Simulation summary

## Br3ClI2Rb2Te [Cm]
AM05 results
remark: doubtful: it includes the strain energy of another functional's geometry
formation energy: -1.04 eV per atom

## Br3I3Mg2Mn [P1]
r2SCAN+rVV10 results
formation energy: -1.55 eV per atom

## B2CIr2La [I4/mmm]
vdW-DF-cx results
remark: doubtful: it includes the strain energy of another functional's geometry
formation energy: -0.60 eV per atom

## CMg2NTi4 [P-3m1]
HSE06 results
remark: doubtful: it includes the strain energy of another functional's geometry
formation energy: -0.78 eV per atom